Relaxed structures from a DFT study of perovskite LaLuO3; (111) film at 0% biaxial strain

They can include metastable forms, forms that only their symmetry keeps from distorting, and reference structures, such as a clean host or a free molecule. Many lattices were held, and may come from another functional. Learned potentials proposed many of the starting structures, and made any amorphous part.

A crystal, started in the perovskite structure (LaLuO3), loosely relaxed in PBEsol while clamped as a (111) film:
{"group": "P2_1/c", "cell": {"a": 8.239, "b": 5.852, "c": 5.909, "beta": 90.04}, "sites": [["La", "4e", 0.25, 0.013, 0.5464], ["Lu", "2a", 0, 0, 0], ["Lu", "2b", 0.5, 0, 0], ["O", "4e", 0.0634, 0.1983, 0.3022], ["O", "4e", 0.25, 0.6203, 0.4505], ["O", "4e", 0.4366, 0.1982, 0.3023]]}

A crystal, started in the perovskite structure (LaLuO3), relaxed in PBEsol while clamped as a (111) film:
{"group": "Pnma", "cell": {"a": 5.852, "b": 8.318, "c": 5.791}, "sites": [["La", "4c", 0.0463, 0.75, 0.0147], ["Lu", "4b", 0, 0, 0.5], ["O", "4c", 0.0473, 0.25, 0.3815], ["O", "8d", 0.1986, 0.0645, 0.8013]]}

A crystal, started in the perovskite structure (LaLuO3), relaxed in r2SCAN+rVV10 while clamped as a (111) film:
{"group": "P2_1/c", "cell": {"a": 5.812, "b": 5.869, "c": 10.161, "beta": 124.86}, "sites": [["La", "4e", 0.2631, 0.545, 0.75], ["Lu", "2b", 0.5, 0, 0], ["Lu", "2c", 0, 0, 0.5], ["O", "4e", 0.1347, 0.5448, 0.25], ["O", "4e", 0.2597, 0.1976, 0.0621], ["O", "4e", 0.3645, 0.6976, 0.0621]]}

A crystal, started in the perovskite structure (LaLuO3), relaxed in LDA while clamped as a (111) film:
{"group": "P2_1/c", "cell": {"a": 5.753, "b": 5.805, "c": 10.046, "beta": 124.89}, "sites": [["La", "4e", 0.2646, 0.547, 0.7501], ["Lu", "2b", 0.5, 0, 0], ["Lu", "2c", 0, 0, 0.5], ["O", "4e", 0.1321, 0.5462, 0.25], ["O", "4e", 0.2635, 0.199, 0.0643], ["O", "4e", 0.365, 0.6989, 0.0642]]}
